methylated amorphous SiO$_2$ with 2.8 Si-CH$_3$/nm² and 1.4 OH/nm² (model of SiOCH), reaction O-H* + Ir(MeCp)(chd) → O-Ir(MeCp)(chd·H)* (Ir(MeCp)(chd) = (1,3-cyclohexadiene)(methylcyclopentadienyl)iridium) at a full inhibitor layer of (dimethylamino)trimethylsilane (bound by SiMe3(NMe2) + H* → SiC3H9* + C2H7N; 0.7 per nm²), A = 1.45 nm², P = 10 Pa by transition-state theory on ωB97M-V//r2SCAN+rVV10 (remark: not checked against measurements; one patch of a glass that a learned potential made; the product can fall back, so it assumes a further step that takes 1 s; the slab may have a lower form; with estimated vibrations) → common logarithm of the net per-site reaction rate in s⁻¹ at 150 °C, competition from other reactions ignored -18.3, common logarithm of the net per-site reaction rate in s⁻¹ at 250 °C, competition from other reactions ignored -16.0, common logarithm of the net per-site reaction rate in s⁻¹ at 350 °C, competition from other reactions ignored -15.9
bare TiN(100), reaction Mo(cht)(CO)3 → Mo(cht)(CO)2* + CO* (and then CO leaves to the gas; Mo(cht)(CO)3 = tricarbonyl(cycloheptatriene)molybdenum) at a full inhibitor layer of ethanol (bound by EtOH → C2H5O* + ½ H2; 6.7 per nm²), less one molecule per cell,, 1.78 nm² cell, gas at 10 Pa by transition-state theory on r2SCAN+rVV10 (remark: not checked against measurements; from a constrained structure, not a true saddle; with estimated vibrations) → common logarithm of the net per-site reaction rate in s⁻¹ at 150 °C, competition from other reactions ignored -15.7, common logarithm of the net per-site reaction rate in s⁻¹ at 250 °C, competition from other reactions ignored -13.2, common logarithm of the net per-site reaction rate in s⁻¹ at 350 °C, competition from other reactions ignored -11.6
bare Ru(0001), reaction [C6H5FN]* + Ru(tmm)(CO)3 → [C6H5FN]Ru(tmm)(CO)2* + CO (Ru(tmm)(CO)3 = tricarbonyl(trimethylenemethane)ruthenium) at a full inhibitor layer of FC6H4NH2 (bound by FC6H4NH2 → C6H5NF* + ½ H2; 2.5 per nm²), 1.57 nm² cell, gas at 10 Pa by transition-state theory on rev-vdW-DF2//r2SCAN+rVV10 (remark: not checked against measurements; an unconfirmed saddle; with estimated vibrations) → common logarithm of the net per-site reaction rate in s⁻¹ at 150 °C, competition from other reactions ignored -13.1, common logarithm of the net per-site reaction rate in s⁻¹ at 250 °C, competition from other reactions ignored -10.8, common logarithm of the net per-site reaction rate in s⁻¹ at 350 °C, competition from other reactions ignored -9.3
wurtzite CoO(0001) with 5.7 bridging OH per nm² (a model of cobalt's native oxide), reaction Ru(tmm)(CO)3 → Ru(tmm)(CO)2* + CO (Ru(tmm)(CO)3 = tricarbonyl(trimethylenemethane)ruthenium) at a full inhibitor layer of butylphosphonic acid (bound by BuPO3H2 → PC4H10O3* + H*; 2.8 per nm²), 1.40 nm² cell, gas at 10 Pa by transition-state theory on HSE06-D3(BJ)//r2SCAN+rVV10 (remark: not checked against measurements; a product has no bond to the surface, and might desorb; with estimated vibrations) → common logarithm of the net per-site reaction rate in s⁻¹ at 150 °C, competition from other reactions ignored -22.6, common logarithm of the net per-site reaction rate in s⁻¹ at 250 °C, competition from other reactions ignored -18.4, common logarithm of the net per-site reaction rate in s⁻¹ at 350 °C, competition from other reactions ignored -15.5
amorphous WO$_3$ with an OH density of 4.1 nm⁻², as a model of native W oxide, reaction O-[C6H11]* + HfCl4 → O-HfCl3* + [C6H11]Cl at a full inhibitor layer of 3-hexyne (bound by hexyne + H* → C6H11*; 2.7 per nm²), A = 1.46 nm², P = 10 Pa by transition-state theory on r2SCAN+rVV10 (remark: not checked against measurements; from a constrained structure, not a true saddle; one patch of a glass that a learned potential made; the separated products may be too high; with estimated vibrations) → common logarithm of the net per-site reaction rate in s⁻¹ at 150 °C, competition from other reactions ignored -16.4, common logarithm of the net per-site reaction rate in s⁻¹ at 250 °C, competition from other reactions ignored -13.5, common logarithm of the net per-site reaction rate in s⁻¹ at 350 °C, competition from other reactions ignored -11.4
amorphous HfO2 with 6.7 OH per nm², reaction Hf(NMe2)4 → HfC8H24N4(H)* (in which the surface's O-H bond parts, with what it took from the surface in brackets; Hf(NMe2)4 = tetrakis(dimethylamido)hafnium) at a full inhibitor layer of (dimethylamino)dimethyl(3,3,3-trifluoropropyl)silane (bound by SiMe2(C2H4CF3)(NMe2) + H* → SiC5H10F3* + C2H7N; 1.7 per nm²), 1.19 nm² cell, gas at 10 Pa by transition-state theory on HSE06-D3(BJ)//r2SCAN+rVV10 (remark: not checked against measurements; a product has no bond to the surface, and might desorb; one patch of a glass that a learned potential made; the product can fall back, so it assumes a further step that takes 1 s; with estimated vibrations) → common logarithm of the net per-site reaction rate in s⁻¹ at 150 °C, competition from other reactions ignored -20.0, common logarithm of the net per-site reaction rate in s⁻¹ at 250 °C, competition from other reactions ignored -20.2, common logarithm of the net per-site reaction rate in s⁻¹ at 350 °C, competition from other reactions ignored -20.3
bare W(110), reaction Hf(NMe2)4 → C8H23HfN4* + H* (by C-H scission; Hf(NMe2)4 = tetrakis(dimethylamido)hafnium) at a full inhibitor layer of (dimethylamino)dimethyl(octyl)silane (bound by SiMe2(nOct)(NMe2) → SiC11H26N* + CH3*; 1.3 per nm²), less one molecule per cell,, 1.48 nm² cell, gas at 10 Pa by transition-state theory on r2SCAN+rVV10 (remark: not checked against measurements; with estimated vibrations) → common logarithm of the net per-site reaction rate in s⁻¹ at 150 °C, competition from other reactions ignored 1.6, common logarithm of the net per-site reaction rate in s⁻¹ at 250 °C, competition from other reactions ignored 0.0, common logarithm of the net per-site reaction rate in s⁻¹ at 350 °C, competition from other reactions ignored -1.1
a-Al$_2$O$_3$ at 7.2 OH nm⁻² with surface-bound O-Ru(EtCp)* from the Ru(EtCp)(pyrrolyl) + O-H* ligand-exchange step with pyrrole elimination, reaction Ru(EtCp)* + H2 → RuH(EtCp)* + H* (with that H on an atom that held the fragment), A = 1.11 nm², P = 10 Pa by transition-state theory on ωB97M-V//r2SCAN+rVV10 (remark: not checked against measurements; one patch of a glass that a learned potential made; the precursor's own reaction is doubtful; the product can fall back, so it assumes a further step that takes 1 s; the reference surface relaxed to a lower form; the slab has a lower form) → common logarithm of the net per-site reaction rate in s⁻¹ at 150 °C, competition from other reactions ignored -20.7, common logarithm of the net per-site reaction rate in s⁻¹ at 250 °C, competition from other reactions ignored -18.8, common logarithm of the net per-site reaction rate in s⁻¹ at 350 °C, competition from other reactions ignored -17.5, common logarithm of the net per-site reaction rate in s⁻¹ at 450 °C, competition from other reactions ignored -16.6
clean Cu(111) surface, reaction [C5H4N]* + Ru(chd)(CO)3 → [C5H4N]Ru(chd)(CO)2* + CO (Ru(chd)(CO)3 = tricarbonyl(1,3-cyclohexadiene)ruthenium) at a full inhibitor layer of pyridine (bound by pyridine → C5H4N* + ½ H2; 4.7 per nm²), less one molecule per cell,, A = 1.48 nm², P = 10 Pa by transition-state theory on optB88-vdW//r2SCAN+rVV10 (remark: not checked against measurements; from a constrained structure, not a true saddle; the final products' energy is unknown; with estimated vibrations) → common logarithm of the net per-site reaction rate in s⁻¹ at 150 °C, competition from other reactions ignored -29.3, common logarithm of the net per-site reaction rate in s⁻¹ at 250 °C, competition from other reactions ignored -23.7, common logarithm of the net per-site reaction rate in s⁻¹ at 350 °C, competition from other reactions ignored -19.9
Si(100)-(2×1), with one H on each dimer atom, carrying the product of MoOCl4 → MoOCl3* + Cl* (opening one of the surface's Si-Si bonds), reaction MoCl3(μ-O)* + H2 → MoHCl2(μ-O)* + HCl, 1.18 nm² cell, gas at 10 Pa by transition-state theory on rev-vdW-DF2//r2SCAN+rVV10 (remark: not checked against measurements; a lower path may exist; other bonds change too; the precursor's own reaction is doubtful) → common logarithm of the net per-site reaction rate in s⁻¹ at 150 °C, competition from other reactions ignored -9.0, common logarithm of the net per-site reaction rate in s⁻¹ at 250 °C, competition from other reactions ignored -6.8, common logarithm of the net per-site reaction rate in s⁻¹ at 350 °C, competition from other reactions ignored -5.4, common logarithm of the net per-site reaction rate in s⁻¹ at 450 °C, competition from other reactions ignored -4.3
clean Mo(110) surface, reaction ZnEt2 → C4H9Zn* + H* (by C-H scission; ZnEt2 = diethylzinc) at a full inhibitor layer of butanethiol (bound by BuSH → C4H9S* + ½ H2; 5.9 per nm²), A = 1.54 nm², P = 10 Pa by transition-state theory on optB88-vdW//r2SCAN+rVV10 (remark: not checked against measurements; assumes that the H is carried off; from a constrained structure, not a true saddle; other bonds change too; the inhibitors move aside, over an unknown barrier; the top may be a constrained point on the way into the layer; with estimated vibrations) → common logarithm of the net per-site reaction rate in s⁻¹ at 150 °C, competition from other reactions ignored -23.0, common logarithm of the net per-site reaction rate in s⁻¹ at 250 °C, competition from other reactions ignored -18.7, common logarithm of the net per-site reaction rate in s⁻¹ at 350 °C, competition from other reactions ignored -15.7